{"formula": "TiCu8", "sg": "I4/mmm, No. 139", "xc": "HSE06", "remark": "doubtful: it includes the strain energy of another functional's geometry", "energy of formation [eV per atom]": 0.07}